compound & symmetry & system & functional & remark & result \\
\hline
BaIrAuSb$_2$ & P4/nmm & - & r2SCAN+rVV10 & - & field gradient Vzz (Ir) -9.52 ×10²¹ V/m²; field gradient's asymmetry (Ir) 0.00 \\
Rb2PuF6 & P-3m1 & - & DFT-r2SCAN & - & calculated band gap with spin-orbit coupling 1.27 eV \\
Ti3V3Pt2 & R32 & - & DFT-r2SCAN & - & field gradient Vzz (Pt) 0.77 ×10²¹ V/m²; field gradient's asymmetry (Pt) 0.64 \\
Y$_2$FeSi$_2$ & Immm & - & r2SCAN+SOC & - & orbital moments (spins along b, Y) -0.002 μB; orbital moments (spins along b, Fe) 0.056 μB; orbital moments (spins along [1 0 0.09], Y) -0.001 μB; orbital moments (spins along [1 0 0.09], Fe) 0.062 μB \\
PtCuGa$_2$ & P-1 & - & DFT-r2SCAN & - & field gradient Vzz (Pt) -15.5 ×10²¹ V/m²; field gradient's asymmetry (Pt) 0.67 \\
HfTaCr & Imma & - & DFT-r2SCAN & - & Neel temperature 419 K; slowest magnon speed 26 km/s \\
ZnTiF$_6$ & R-3 & Nb at the Ti position, defect formation energy minimized over growth conditions & r2SCAN with HSE06 band edges & further charges may be stable & formation energy with Fermi level in mid gap -1.99 eV \\
MgMnAsO$_6$ & P-31c & - & r2SCAN+U & - & elastic constant (C15) -7.8 GPa \\